r2SCAN meta-GGA run on zirconium diboride in P6/mmm, no. 191, dissolved W, rich limits from the elemental reference phases or the onset of spontaneous vacancy formation, neglecting secondary compound phases (remark: this method missed its lab check; may not be converged with the cell's size; this route is in doubt) finished: Q (V_Zr mechanism, equilibrium, Zr-rich, from the most stable site) = 11.25 eV, equilibrium activation energy for diffusion by the Zr vacancy mechanism, relative to its most stable site (B-rich limit) = 8.05 eV
r2SCAN meta-GGA run on zirconium nitride in Fm3̄m, no. 225, dissolved Ni, rich limits from the elemental reference phases or the onset of spontaneous vacancy formation, neglecting secondary compound phases (remark: this method missed its lab check) finished: Q (V_Zr mechanism, equilibrium, Zr-rich, from the most stable site) = 6.77 eV, equilibrium activation energy for diffusion by the N vacancy mechanism, relative to its most stable site (Zr-rich limit) = 3.04 eV, equilibrium activation energy for diffusion by the Zr vacancy mechanism, relative to its most stable site (N-rich limit) = 2.62 eV, Q (V_N mechanism, equilibrium, N-rich, from the most stable site) = 7.75 eV